First-principles data

crystal, case, method, remark, binding energy Eb of the nitrogen 1s level with respect to the vacuum level of the surface without adsorbates (calibrated to one measured line) [eV], ΔEB(N 1s) relative to the substrate line [eV]
β-Si3N4(0001) carrying 6.0 F nm⁻² and 6.0 NH nm⁻², "N atom (in C2H6N; bonded to 2 C, and to Si of the surface) of reacted Zr(NMe2)4 (split into C6H18FN3Zr (with F from the slab, with no bond to the surface) and C2H6N (on Si)), areal coverage of 0.67 per square nanometer", PBEsol ΔSCF on r2SCAN+rVV10 geometries, "its lab check passed, but had no case like this; other products may be lower", 403.90, 1.10
AlN(10-10) surface with every topmost Al capped by one NH2 and every topmost N by one H, "surface N atom (bonded to 2 H and Al, and to Si of the adsorbate; 0.1 Å above the adsorbate-free surface's top heavy atom; one of 2 alike) beside intact adsorbed SiCl4, areal coverage of 1.08 per square nanometer", PBEsol ΔSCF on r2SCAN+rVV10 geometries, "its lab check passed, but had no case like this", 403.02, 2.07